Calculated properties

the gas-phase dissociative ionization e⁻ + MoO3 → MoO2 + O⁺ + 2 e⁻ / B2GP-PLYP-D3(BJ)//ωB97X-D3(BJ) (remark: not checked against measurements) / minimum energy thermochemically required for the reaction at 0 K: 19.77 eV